InGa2NAsP (space group Pm, monoclinic) was studied in DFT (r2SCAN), where its reflectance at 589 nm equals 28.70 %, its n at 589 nm equals 3.266, its n at 193 nm equals 1.721 and its extinction coefficient at 193 nm equals 2.453.
Within TM, UAl3 (space group Pm-3m, cubic) (+2.25% uniaxial strain along [001], other dimensions held) (remark: not the ground state) is found to have a net spin moment of 0.61 μB/atom.
Zr2TiAg3 (space group P4/mmm) was studied in DFT (r2SCAN) (remark: doubtful), where its net spin moment equals 0.20 μB/atom.
BaPt2BiSb (space group P21/m, monoclinic) (on the lattice of BaAu2BiSb) was studied in N12 (remark: doubtful), where its electronic density of states near the Fermi level (within about 0.2 eV) equals 0.596 states/eV per atom.
Within DFT (PBEsol), TaMoN2 (space group P-3m1, trigonal) is found to have a volume of 10.2 Å³/atom.
Within CHGNet 0.3.0 (machine-learned potential), BaLaNiSbO6 (space group Cm, monoclinic) is found to have a B_0 of 136 GPa.
GaAl3P3Sb (space group R3m) was studied in TASK, where its hole eff. mass (directional harmonic avg.) equals 0.302 m₀.
Within hybrid DFT (HSE06), Ti3GeO (space group Pm-3m, cubic) (remark: doubtful) is found to have a net spin moment of 0.80 μB/atom.